Al3Zn4AgY2 (space group P-4m2), neutral zinc vacancy (V_Zn) (site 3 of 3), 30-atom cell, from the pure elements by r²SCAN+D3(BJ) (remark: doubtful) → ΔEf 1.15 eV
AuVTi2 (space group P4_2/mmc), neutral vanadium vacancy (Vac_V), 32-atom cell, from the pure elements by r2SCAN (remark: doubtful) → ΔEf 1.20 eV
Cd3Zn3Se5Te (space group Cm), neutral Cd vacancy (site 2 of 3), 36-atom cell, from the pure elements by PBEsol → ΔEf 2.88 eV
SnCdGe2O7 (space group Imma), neutral oxygen vacancy (V_O) (site 1 of 4), 44-atom cell, from the pure elements by PBEsol → ΔEf 3.34 eV